ferroelectric orthorhombic hafnium dioxide, oxygen–oxygen defect pair (O_i–O_i), charge -1, spin 1/2, about C1 symmetry, nucleus: O with 1 O at 1.43 Å and 3 Hf at 2.08 to 2.69 Å, part of the defect, 3.0 Å from the atom with the most spin / hybrid DFT (HSE06) (remark: this charge is never the stable one; the electron may be partly the host's own) / ¹⁷O A_iso 0.07 MHz / anisotropic ¹⁷O hyperfine coupling constant b (A∥ = a + 2b) -0.36 MHz / ¹⁷O quadrupolar coupling constant CQ -17.5 MHz / ηQ 0.26 / N↑ − N↓ in the atom's Voronoi cell 0.000 electrons